At the r2SCAN level, TaGaSrO$_5$ (space group C2/c, #15) shows an electron effective mass of 0.75 electron masses.